Formula & Symmetry & Case & Theory & Result \\
\hline
Co$_{3}$Al$_{3}$Si & R$\bar{3}$m & neutral $\mathrm{Si_{i}}$ center, 28 atoms/cell & AM05 & density of electronic states g(E) within roughly 0.4 eV on either side of the Fermi level 0.594 states/eV per atom; largest single-site spin moment (m$_{max}$) 0.001 μ_B \\
Ca$_{2}$Cu$_{4}$ZnGa$_{3}$ & P$\bar{4}$m2 & - & r²SCAN & density of electronic states g(E) within roughly 0.4 eV on either side of the Fermi level 0.443 states/eV per atom \\
Hf$_{2}$CrIn & P4/mmm & neutral $\mathrm{O_{i}}$ center, 32 atoms/cell & HSE06 & density of electronic states g(E) within roughly 0.4 eV on either side of the Fermi level 0.406 states/eV per atom \\
AgAl & P3m1 & - & r2SCAN+SOC & density of electronic states g(E) within roughly 0.4 eV on either side of the Fermi level 0.273 states/eV per atom \\
Ca$_{5}$Ag$_{2}$Al & Fmmm & neutral $\mathrm{Ag_{Al}}$ center, 32 atoms/cell & rev-vdW-DF2 & density of electronic states g(E) within roughly 0.4 eV on either side of the Fermi level 0.669 states/eV per atom \\
Si$_{3}$C & P$\bar{1}$ & - & PBEsol & density of electronic states g(E) within roughly 0.4 eV on either side of the Fermi level 0.224 states/eV per atom \\
CaAg$_{2}$GeSi & I4mm & neutral $\mathrm{V_{Si}}$ center, 25 atoms/cell & HSE06 & density of electronic states g(E) within roughly 0.4 eV on either side of the Fermi level 0.288 states/eV per atom \\
Co$_{2}$Zr$_{3}$Si$_{4}$ & C2/m & $\mathrm{Hf_{Zr}}$ center (13-fold site), sublattice concentration 1/9 & HSE06 & density of electronic states g(E) within roughly 0.4 eV on either side of the Fermi level 0.405 states/eV per atom \\
MgRh$_{2}$PdB & P4/mmm & neutral $\mathrm{Pd_{Rh}}$ center, 30 atoms/cell & HSE06 & density of electronic states g(E) within roughly 0.4 eV on either side of the Fermi level 0.554 states/eV per atom \\
Mg$_{3}$MoN$_{3}$ & Cmcm & - & r²SCAN & density of electronic states g(E) within roughly 0.4 eV on either side of the Fermi level 0.124 states/eV per atom \\
Ag$_{3}$Al$_{5}$ & P2/m & neutral $\mathrm{V_{Al}}$ center (next to 5 Ag and 7 Al), 32 atoms/cell & PBEsol & density of electronic states g(E) within roughly 0.4 eV on either side of the Fermi level 0.329 states/eV per atom \\
SbP & P$\bar{1}$ & - & r2SCAN+D3(BJ) & density of electronic states g(E) within roughly 0.4 eV on either side of the Fermi level 0.199 states/eV per atom \\